Computed values

Crystal & Case & Theory & Pb–Cl Wiberg bond index & Lowest Pb–O(H2O) WBI & Highest WBI among the Pb–H2O bonds \\
\hline
[PbCl(H2O)3]⁺(aq) & distorted seesaw, singlet & ωB97M-V/SMD//B3LYP-D4 with no outer waters & 0.65 & 0.20 & 0.26 \\